Simulation summary

| compound | symmetry | system | method | remark | log10 of the equilibrium concentration of dissolved O in atoms per host atom at 100 °C | log10 of the equilibrium concentration of dissolved O in atoms per host atom at 400 °C | log10 of the equilibrium concentration of dissolved O in atoms per host atom at 800 °C |
|---|---|---|---|---|---|---|---|
| Nb2N | No. 162 | oxygen interstitial defect, H2O/H2 atmosphere at 1 bar per gas, in the absence of compound formation | r2SCAN meta-GGA | not checked against measurements; beyond the dilute limit, so only a formal value | 2.5 | 0.2 | -0.7 |
| MoN | No. 62 | oxygen interstitial defect, O on the N site with the host atom pushed off it, p(H2O) = p(H2) = 1 bar, assuming no compound formation | RPBE on rescaled r2SCAN geometries | not checked against measurements; the defect's cell may have distorted, which slightly raises its energy; the lowest interstitial has a host atom off its site, which may take a high barrier to reach; in the undisturbed crystal it would dissolve less, bind to vacancies much more strongly and perhaps move faster | -49.5 | -28.3 | -18.3 |